Simulation summary

compound & symmetry & case & functional & strain energy [meV per atom] & half-trace of the in-plane stress tensor (compression negative) [GPa] \\
\hline
BaCaTi2O6 & Fm-3m & +1.5% biaxial strain in the (111) plane, other dimensions held & r²SCAN & 7.482 & 6.372 \\